Simulation summary

NbW2S5Cl (R3m) by HSE06+D3 => volume 17.2 Å³/atom
Ag8Sb6O19 (I23) by DFT (r2SCAN) => volume 12.7 Å³/atom
scheelite-type NaBiW2O8 (I-4) by DFT (r2SCAN) => density 7.61 g/cm³, energy above competing phases -11 meV/atom, cohesive energy 5.66 eV/atom
Ca2ScTaO6 (R3) by hybrid DFT (HSE06) => calculated least direct gap 5.82 eV
Ba3ScTi2O9 (barium scandium titanium oxide) (Cmcm) by r2SCAN+U => density 5.50 g/cm³, energy above competing phases 15 meV/atom
MgWO4 (P-43m), (211) surface by DFT (r2SCAN) => surface energy 0.73 J/m2
LiNi8Ga3O16 (C2) by DFT (r2SCAN) => bulk modulus 187 GPa
Li2MgHfO4 (lithium magnesium hafnium oxide) (P2/c) by DFT (r2SCAN) => volume 9.9 Å³/atom
NbSi (niobium silicide) (Cmcm), (112) face by DFT (r2SCAN) => surface energy 1.78 J/m2
Y3SnN (yttrium tin nitride) (P63/mmc), (10-10) face by DFT (r2SCAN) => work function 3.76 eV
Ac2FeAlO6 (actinium iron aluminum oxide) (R-3) by r2SCAN+U => volume 12.1 Å³/atom
Pt5Cu3P2 (platinum copper phosphide) (I4/mmm) by DFT (r2SCAN) => net magnetic moment 0.00 μB/atom
LiLa2YTa2O8F4 (P-1) by DFT (r2SCAN) => volume 13.2 Å³/atom
Hf3TiO2N4 (Ibca) by DFT (r2SCAN) => net magnetic moment 0.00 μB/atom
AgMgBeAlTe4 (P3m1) by r2SCAN+rVV10 => bulk modulus 47 GPa
NiSnO3 (nickel tin oxide) (R-3) by r2SCAN+U => density 6.71 g/cm³, energy above competing phases 52 meV/atom
ScInAl2O6 (scandium indium aluminum oxide) (P21/m) by DD-RSH-CAM with spin-orbit coupling => calculated excess of the least direct gap over the band gap by DD-RSH-CAM 0.00 eV
Sc3BO2 (P63/mmc) by DFT (r2SCAN) => calculated band gap 0.00 eV
Sc6Sn2O (scandium tin oxide) (P-3m1) by DFT (r2SCAN) => density 4.84 g/cm³, energy above competing phases 6 meV/atom, cohesive energy 4.89 eV/atom, states at Fermi level 0.56 per eV per atom
BaSr2Nb6F20 (Cc) by DFT (r2SCAN) => density 4.33 g/cm³, energy above competing phases 31 meV/atom, cohesive energy 5.46 eV/atom
TlAuS2 (thallium gold sulfide) (P4bm) by DFT (r2SCAN) => density 7.61 g/cm³, energy above competing phases 11 meV/atom, cohesive energy 3.11 eV/atom
NaSrTeF (P4/nmm) by r2SCAN+rVV10 => volume 24.4 Å³/atom
CsOs2As2 (cesium osmium arsenide) (I4/mmm) by DFT (r2SCAN) => shear modulus 29 GPa, Young's modulus 74 GPa
CsCuWTe4 (cesium copper tungsten telluride) (I-4) by DFT (r2SCAN) => formation energy -0.39 eV/atom